With LDA, we obtain for Cl replacing S (Cl(S)) (site 1 of 3) in NbS₆Sn₂ in P3̄m1, trigonal (1/24 substitution) a density of states within about 0.4 eV of the Fermi energy of 0.354 states/eV per atom.
With SevenNet-0 (machine-learned potential), we obtain for the neutral Al vacancy (V(Al)) (site 4 of 4) in Al₄AsGaP₄ in Cm, monoclinic (30-atom cell, chemical potentials of the pure elements) a formation enthalpy of 3.08 eV.
Calculations on BrCl₅H₄K₂O₂ in P1, triclinic with PBEsol (remark: doubtful: the cell and its end members may not have kept one structure) yield an alloy formation enthalpy from the Pc parent compounds KH₂OBr₃ and KH₂OCl₃ of -19.83 meV per atom.
Calculations on the (001) surface of Mn in Fm3̄m, cubic (t_film = 13.8 Å) with r2SCAN (remark: doubtful) yield a surface formation energy of 3.71 J/m^2.